We ran r2SCAN+rVV10 on tetragonal P42/nmc Hf0.5Zr0.5O2 with Ga substituting 6.25% of the cation sites and charge-compensating vacancies on 1.56% of the O sites (coherent with the (001) plane of the polar phase at -2% biaxial strain, in its own most stable orientation, one SQS supercell (Hf15Zr15Ga2O63)) (remark: this method missed its lab check; the tetragonal cell is distorted, and is tetragonal only on average) and found that its mean static permittivity (at fixed strain) is 33.4, its static permittivity normal to the film (at fixed strain, with its fourfold axis along the film's normal) is 18.8, its lowest principal static permittivity (at fixed strain) is 18.8, its middle principal static permittivity (at fixed strain) is 34.7 and its highest principal static permittivity (at fixed strain) is 46.7.
We ran r2SCAN+rVV10 on calcium and niobium co-doped GaN, hexagonal BN-like polymorph with planarity enforced, 4.17% and 2.08% of cation sites respectively (zero pressure, one Ga45Ca2NbN48 SQS) and found that its volume per cation site is 22.61 Å³ and its c/a ratio is 1.404.
When an O atom (bonded to 3 In and 1 Zn at 1.93 to 2.30 Å) in indium zinc oxide (amorphous, 1 In per 1 Zn) (melt-quench model no. 1, without defects) is calculated with r²SCAN (remark: such values missed their lab check; a learned potential made the glass), the quadrupole coupling C_Q of ¹⁷O is -2.39 MHz and the field-gradient asymmetry η is 0.57.
When the Σ3 (112)[1-10] symmetric tilt grain boundary in fcc Al is calculated with PBEsol + Landauer transport (remark: the same calculation in r2SCAN missed its lab check), the specific resistance is 0.297 fΩ m², the mean electron reflection probability is 30.8 % and the Landauer conductance per area is 1.036 ×10¹⁵ S/m².
When an inhibitor layer of HCOOH (bound by HCOOH + OH* → CHO2* + H2O) on a-SiO2 with a surface OH coverage of 4.1 per nm² (0.7 molecules per nm² in a 1.45 nm² surface cell) is calculated with r2SCAN+rVV10 (remark: one patch of a glass that a learned potential made; the slab has a lower form), the highest occupied level of the slab (relative to vacuum) is -8.24 eV and the lowest unoccupied level of the slab (relative to vacuum) is -2.32 eV.
When an isolated pair of neutral V and Au atoms (lowest electronic state found, the interaction energy over the bare nuclei's repulsion) is calculated with scalar-relativistic r2SCAN (remark: not checked against measurements), the screening function (0.7 Å apart) is 0.0195, the screening function (0.8 Å apart) is 0.0129 and the screening function (0.9 Å apart) is 0.00868.
When the dissociative (e,2e) reaction of gas-phase SbH leading to H⁺ and atomic Sb is calculated with ωB97M-V//ωB97X-D3(BJ) (remark: not checked against measurements), the thermochemical threshold energy at 0 K is 15.97 eV.
We ran DD-PBE0 on the O-site Cl dopant in amorphous InGaZnO (In/Ga/Zn = 1/4/1) (threefold O site in the pristine host, with Ga at 1.82 Å, Zn at 1.96 Å and In at 2.08 Å) (remark: a learned potential made the glass; not checked against measurements; one site in one model; includes a lasting rearrangement of the glass) and found that its transition level below conduction band (+1/-1) is -0.01 eV.
We ran self-consistent HSE06 on r2SCAN+rVV10 geometries on a shorted capacitor of polar (Pca21) ZrO2 (001) between Pt(111) electrodes (8 cation planes thick, fcc Pt strained to fit the film, abrupt single-domain model, polarization counted from cubic fluorite) (remark: the same calculation in HSE06 missed its lab check; the electrode is strained by up to 5.3%; an electrode reconstructed; a hybrid is unreliable in the metal) and found that its electron barrier (interface that the polarization points away from) is 3.16 eV, its electron barrier (interface that the polarization points toward) is 3.23 eV, its hole barrier (interface that the polarization points away from) is 2.36 eV and its hole barrier (interface that the polarization points toward) is 2.29 eV.
We ran scalar-relativistic ωB97M-V on a two-atom system of uncharged Ti and Ge in free space (lowest electronic state obtained, classical binary collision, repulsive part of the potential only, energy in the centre-of-mass frame) (remark: not checked against measurements) and found that its momentum-transfer cross section (at 100 eV) is 3.72 Å², its momentum-transfer cross section (at 300 eV) is 2.23 Å², its momentum-transfer cross section (at 1000 eV) is 1.12 Å² and its momentum-transfer cross section (at 3000 eV) is 0.566 Å².
We ran ωB97M-V//ωB97X-D3(BJ) on the dissociation of AlS⁺ into Al and S⁺ in the gas phase (remark: not checked against measurements) and found that its dissociation energy at 0 K is 5.55 eV.
We ran HSE06-D3(BJ)//r2SCAN+rVV10 on the reaction MoCl5 → MoCl4* + Cl* at a full inhibitor layer of aniline (bound by aniline + OH* → C6H6N* + H2O; 3.9 per nm²), less one molecule per cell, on a-Ta2O5 with a surface OH coverage of 4.7 per nm² (1.27 nm² periodic slab model) (remark: not checked against measurements; a product has no bond to the surface, and might desorb; one patch of a glass that a learned potential made; the slab has a lower form) and found that its reaction energy (from the separated reactants to the adsorbed products) is -1.04 eV.
We ran transition-state theory on HSE06-D3(BJ)//r2SCAN+rVV10 on the reaction O-H* + Hf(MeCp)2Me(OMe) → O-Hf(MeCp)2Me* + MeOH (Hf(MeCp)2Me(OMe) = methoxo(methyl)bis(methylcyclopentadienyl)hafnium) on amorphous MoO3 with an OH density of 4.1 nm⁻², as a model of native Mo oxide (10 Pa gas pressure, 1.46 nm² cell) (remark: r2SCAN+rVV10 missed its lab check on sticking probabilities; a lower, reacted state exists; an electron probably moves on adsorption; an upper limit; from a constrained structure, not a true saddle; one patch of a glass that a learned potential made; with estimated vibrations) and found that its log10 of the net rate per site in s⁻¹, ignoring competing reactions (150 °C) is 4.0, its log10 of the net rate per site in s⁻¹, ignoring competing reactions (250 °C) is 3.0, its log10 of the net rate per site in s⁻¹, ignoring competing reactions (350 °C) is 1.9 and its log10 of the net rate per site in s⁻¹, ignoring competing reactions (450 °C) is 1.1.
When MoCl5 adsorbed on a full inhibitor layer of butanethiol (bound by BuSH → C4H9* + S* + ½ H2; 2.7 per nm²) on pristine W(110) (10 Pa gas pressure, 1.48 nm² cell) is calculated with transition-state theory on r2SCAN+rVV10 (remark: not checked against measurements; the inhibitors move aside, over an unknown barrier; with estimated vibrations), the log10 of the equilibrium fractional coverage by the intact molecule, ignoring reactions (400 °C) is 0.0.
When Na_Y in rhombohedral yttrium oxyfluoride (space group R-3m, no. 166) is calculated with r²SCAN, the distance from the Na atom to its nearest neighbour, F (charge 0) is 2.21 Å, the displacement of the Na atom from the lattice site (charge 0) is 0.42 Å, the distance from the Na atom to its nearest neighbour, F (charge -1) is 2.29 Å and the displacement of the Na atom from the lattice site (charge -1) is 0.24 Å.
We ran scalar-relativistic r2SCAN on an isolated pair of neutral Sr and Sn atoms (lowest electronic state found, the interaction energy over the bare nuclei's repulsion) (remark: not checked against measurements) and found that its screening function (0.3 Å apart) is 0.122, its screening function (0.35 Å apart) is 0.0979, its screening function (0.4 Å apart) is 0.0778, its screening function (0.45 Å apart) is 0.0620, its screening function (0.5 Å apart) is 0.0505 and its screening function (0.6 Å apart) is 0.0350.
We ran harmonic transition-state theory on r2SCAN+rVV10//rev-vdW-DF2 on the reaction CHC* → CH* + C* on Al-terminated RuAl(100) (remark: the same calculation in rev-vdW-DF2 missed its lab check on barriers) and found that its log10 of the forward rate constant in s⁻¹ (200 °C) is -6.0, its log10 of the forward rate constant in s⁻¹ (300 °C) is -2.8, its log10 of the forward rate constant in s⁻¹ (400 °C) is -0.4 and its log10 of the backward rate constant in s⁻¹ (300 °C, per site at unit coverages) is 5.4.
We ran r2SCAN-D4//ωB97X-D3(BJ) on the gas-phase dissociative ionization e⁻ + MgH(iPr) → Mg(iPr) + H⁺ + 2 e⁻ (remark: not checked against measurements) and found that its thermochemical threshold energy at 0 K is 16.35 eV.
When subsurface interstitial H under the Ni/Si-terminated NiSi(111) surface (axes b < a < c, the most weakly bound atom of an adsorbed layer of 10.4 H atoms/nm² (8 per cell), with the others left on the surface, most stable site up to 2.15 Å deep) is calculated with RPBE on rescaled rev-vdW-DF2 geometries (remark: the same calculation in rev-vdW-DF2 missed its lab check on pure metals; reference state: metastable, as a structure with two adatoms bonded lies lower), the energy relative to H on the surface is 0.43 eV.
When Ge-site Bi substitution at the I3 (T2) fault lying in the (0001) plane of hexagonal germanium (Ge) (space group P63/mmc, no. 194) (q = +1) is calculated with PBEsol on rescaled r2SCAN geometries (VASP) (remark: not checked against measurements), the segregation energy (on the site nearest the fault plane, negative if bound) is -0.004 eV.
We ran r2SCAN with half a core hole on an O atom (neighbours Ga at 1.80 Å (which has 4 O), In at 2.06 Å (4 O), Zn at 2.06 Å (5 O); 3.22 Å from the defect) at an O vacancy (charge 0; the missing O was bonded to 3 In and 1 Ga; nearest metals Ga at 1.6 Å, In at 1.8 Å, In at 2.4 Å, In at 2.7 Å and In at 3.4 Å) in amorphous oxide with a metal composition of In:Ga:Zn = 3:1:1 (convolved with a 1 eV broadening function, energies calibrated on the observed peak of ZnO) (remark: such values missed their lab check; a learned potential made the glass) and found that its onset of the O K-edge absorption (where the cross-section reaches 0.25 Mb) is 531.53 eV, its centroid of the O K-edge absorption (over 528 to 548 eV) is 538.92 eV, its peak energy of the O K-edge absorption (1st of 3 peaks) is 535.0 eV, its peak energy of the O K-edge absorption (2nd of 3 peaks) is 540.2 eV and its peak energy of the O K-edge absorption (3rd of 3 peaks) is 542.3 eV.
We ran HSE06-D3(BJ)//r2SCAN+rVV10 on the reaction MgBr* + F* → Mg vacancy + MgFBr(g) at a top Mg atom (originally bonded to 5 F) on MgF2(110) facet (in-plane supercell area: 1.58 nm2) (remark: not checked against measurements; a state may be metastable) and found that its desorption energy of the etch product is 4.80 eV.
When Mg_Sn in tetragonal rutile stannic oxide (charge 0, spin 1, about C2v symmetry, nucleus: Sn with 6 O at 2.01 to 2.08 Å, 4.68 Å from the atom with the most spin, mean of 2 alike) is calculated with r2SCAN on HSE06 geometries (remark: the isotropic part lacks core polarization), the isotropic ¹¹⁹Sn hyperfine coupling a is 13.4 MHz and the axial ¹¹⁹Sn hyperfine coupling b (A∥ = a + 2b) is 0.19 MHz.
We ran r2SCAN+rVV10//rev-vdW-DF2 on Ru(cyclo-C(CHCH3)CHCHCHCHCH)(CH2CHCHCH2)(ads) on Ru(10-11) (remark: the same calculation in rev-vdW-DF2 missed its lab check; a bond is so stretched that an adsorbate may be little more than its pieces) and found that its formation energy (against Ru(s), CH4(g) and H2(g)) is 9.01 eV.
We ran PBEsol on HSE06 geometries on V_O–V_O in C-type yttrium(III) oxide (charge -1, spin 1/2, about C2 symmetry, nucleus: O with 4 Y at 2.22 to 2.34 Å, 2.34 Å from the atom with the most spin, mean of 2 alike) and found that its isotropic ¹⁷O hyperfine coupling a is -3.07 MHz, its axial ¹⁷O hyperfine coupling b (A∥ = a + 2b) is -2.21 MHz, its quadrupole coupling eQVzz/h of ¹⁷O is -1.08 MHz and its net spin on the atom (in its Voronoi cell) is 0.047 electrons.
When CH3C(CH2)CH3 adspecies on the Al termination of CuAl2(001) (theta phase) is calculated with r2SCAN+rVV10//rev-vdW-DF2 (remark: the same calculation in rev-vdW-DF2 missed its lab check), the adsorption energy (negative if bound) is -1.15 eV and the formation energy (against CH4(g) and H2(g)) is 2.55 eV.
We ran r2SCAN-D4/SMD//B3LYP-D4 on the aqueous oxidation of the Ge-H bond of GeH2(GeH3)-H (a cluster model of germanium) by peracetic acid (3 further explicit waters, etchant at 1 mol/L, one-step oxidation) (remark: this method missed its lab check; the change with temperature is unreliable; B3LYP-D4 and ωB97M-V disagree, so the saddle may be misplaced; ωB97M-V's barriers for Ge and SiGe are far above those from measured etch rates) and found that its log10 of the Eyring rate per bond in s⁻¹ (80 °C, 1 mol/L of etchant) is 1.5.
We ran optB88-vdW//r2SCAN+rVV10 on tetrakis(dimethylamido)hafnium adsorbed on a full inhibitor layer of pyridine (bound by pyridine → C5H4N* + H*; 3.8 per nm²), less one molecule per cell, on bare TiSi2 (C54) (001) (1.57 nm² periodic slab model) (remark: not checked against measurements; the slab has a lower form) and found that its molecular adsorption energy (negative if bound) is -1.17 eV.
When an In atom (neighbours O at 2.12, 2.17, 2.18, 2.22, 2.29 and 2.56 Å; nearest metal Zn at 3.09 Å; 3.07 Å from the defect) at interstitial H (charge 0; as H on metal; nearest metals In at 2.4 Å, Zn at 2.7 Å, Zn at 2.8 Å, Zn at 3.0 Å and In at 3.1 Å) in amorphous oxide with a metal composition of In:Ga:Zn = 3:1:2 is calculated with LAK on r2SCAN geometries (remark: a learned potential made the glass; the structure isn't a minimum in HSE06; this form is never the stable one in HSE06), the net s spin on the atom (in its PAW sphere) is -0.001 electrons, the net p spin on the atom (in its PAW sphere) is -0.001 electrons and the net d spin on the atom (in its PAW sphere) is 0.000 electrons.
We ran RPBE//r2SCAN+rVV10 on the reaction GeH4(g) → GeH3* + H* (dissociative adsorption) at two top atoms that surface each other across a trough (bare Si and bare Si) on otherwise H-covered Si(110) (1.25 nm² cell) (remark: r2SCAN+rVV10 missed its lab check on barriers; a barrierless path may exist; the saddle may be that of another motion) and found that its activation barrier (from the adsorbed state) is 0.00 eV, its transition-state energy (relative to the separated reactants) is 0.25 eV, its reverse barrier is 2.22 eV and its overall barrier (largest rise from any state to a later one) is 0.25 eV.
We ran r2SCAN ΔSCF on C_i in monoclinic zirconium oxide (space group P21/c, no. 14) (charge +2, atom: C with 2 O at 1.31 to 1.33 Å and 2 Zr at 2.37 to 2.64 Å, part of the defect) (remark: such values missed their lab check; less sure, as charge may have moved towards the hole) and found that its core-level C 1s binding-energy shift (relative to interstitial C at charge +4) is -3.63 eV and its final-state (screening) part of the C 1s shift (relative to interstitial C at charge +4) is -0.42 eV.
We ran PBE0-D3(BJ)//ωB97X-D3(BJ) on gaseous Cl2O (name: dichlorine monoxide) and found that its adiabatic ionization energy is 10.59 eV.